DFT results

Q: What does r2SCAN+U+rVV10 give for KScVCl₆ (space group P-31c)?
A: The DOS effective mass md* of the conduction band is 20 mₑ, the CB effective density of states at room temperature is 2.2e+21 cm⁻³, the gap to the next-higher conduction band in the same spin channel is 0.00 eV, the separation between the spin-up and spin-down conduction band minima is 0.00 eV, the effective hole mass for density of states calculations is 22 mₑ and the effective density of states in the valence band at room temperature is 2.6e+21 cm⁻³.

Q: What does r2SCAN+rVV10 shifted to the HSE06 gap give for CmHAt₂ (space group P6₃/mmc)?
A: The photon energy at which the direct absorption coefficient reaches 1 μm⁻¹ is 3.51 eV, the theoretical optical absorption onset relative to Eg is 0.16 eV, the photon energy at which the direct absorption coefficient reaches 10 μm⁻¹ is 3.80 eV, the direct absorption coefficient at 589 nm is 0.00 per μm and the ideal solar cell efficiency η (thickness L = 0.5 μm, direct absorption) is 1.3 %.

Q: What does r²SCAN give for VMn₂B₄ (space group Immm)?
A: The reflectance (λ = 450 nm) is 48 %, the reflectance (λ = 550 nm) is 55 %, the reflectance (λ = 633 nm) is 54 % and the reflectance (λ = 650 nm) is 54 %.

Task: estimate the r2SCAN+U result for Rb2MnSnO4 (space group I-4).
Answer: average QTAIM charge of Rb 0.84 e, average QTAIM charge of Mn 1.47 e, average QTAIM charge of Sn 2.31 e and average QTAIM charge of O -1.37 e

Q: What does r²SCAN give for the Mössbauer signal from 193Ir nuclei in Y₂Ir₃Ga₉ (space group Cmcm)?
A: The average isomer shift relative to Ir metal is -0.34 mm/s.

Task: estimate the r²SCAN result for Sr2Ir5Ga4 (space group Fmmm).
Answer: number of 5d electrons per iridium atom in filled states 8.2, occupied Ir 5d band centre relative to EF -2.31 eV, number of 4s electrons per gallium atom in filled states 1.2, occupied Ga 4s band centre relative to EF -6.97 eV, number of 4p electrons per gallium atom in filled states 2.2 and occupied Ga 4p band centre relative to EF -3.34 eV

Q: What does r2SCAN+U give for SrCrF6 (space group R-3)?
A: The average QTAIM charge of Sr is 1.77 e, the average QTAIM charge of Cr is 2.35 e and the average QTAIM charge of F is -0.69 e.

Task: estimate the r2SCAN+rVV10 result for BaCaRh2Si2 (space group P4mm).
Answer: unscreened Drude plasma frequency ħω_p 2.90 eV, unscreened plasma energy (minimum over polarisation directions) 2.84 eV, lowest plasmon frequency 11.29 eV, solar absorptance αs (opaque) 51 %, visible light transmittance of a 10 nm film 37 % and bandwidth of hyperbolic dispersion 0.00 eV

Task: estimate the r²SCAN result for Zr3Ti13 (space group Amm2).
Answer: shear modulus μ 45.7 GPa, Young modulus 120 GPa, lateral contraction ratio ν 0.32, ρ 5.03 g/cm³, bulk modulus (K) 110 GPa and universal anisotropic index 0.03

Q: What does HSE06 give for Fe₃Ni₂Pd (space group Cmmm)?
A: The theoretical energy band gap is 0.0 eV.

Q: What does r²SCAN give for Zr₃NiIr₂Zn₂Al (space group Amm2)?
A: The magnitude of CQ(Zn) is 4.91 MHz, the highest zero-field quadrupole resonance frequency of the Zn nuclei is 1.43 MHz, the main component Vzz of the EFG tensor at Al is 0.43 ×10²¹ V/m², the EFG asymmetry parameter η at the Al site is 0.38, the magnitude of CQ(Al) is 1.53 MHz and the highest zero-field quadrupole resonance frequency of the Al nuclei is 0.448 MHz.

Q: What does r2SCAN+rVV10 give for Rb₂KTlI₄ (space group P2/m)?
A: The hull distance is 9 meV/atom, the cohesive energy per atom is 2.79 eV atom⁻¹, the ρ is 4.20 g/cm³ and the formation energy E_f calculated with spin–orbit coupling (SOC) is -1.418 eV atom⁻¹.